Simulation summary

SrTe3 (P4/mbm) was studied in GW (G₀W₀@HSE06) (remark: doubtful: the cell's symmetry or starting geometry may have kept it from a lower structure), where its calculated minimum direct band gap equals 1.697 eV.
Mg5ZnO6 (P4/mmm) (under an applied pressure of 1.5 GPa) was studied in DFT (PBEsol), where its calculated minimum direct band gap equals 3.739 eV.
Within rVV10, SnCdS2 (Pm) (fixed SnGeS2 cell) is found to have a calculated minimum direct band gap of 0.949 eV.
low-temperature orthorhombic sodium cyanide (Pmmn) was studied in DD-PBE0, where its calculated minimum direct band gap equals 9.899 eV.
Within r2SCAN+rVV10, HgCd3STe3 (R3m) is found to have a calculated minimum direct band gap of 0.199 eV.
Tl2PdCl3Br (Amm2) (-0.8% uniaxial deformation along [001]) was studied in TASK, where its calculated minimum direct band gap equals 1.891 eV.
Within sX-LDA, La2Zn2PSbO2 (P4mm) (+3% uniaxial strain along [100], other dimensions held) is found to have a calculated minimum direct band gap of 0.445 eV.
AgHg2GaSe4 (I-42m) was studied in hybrid DFT (HSE06), where its calculated minimum direct band gap equals 0.583 eV.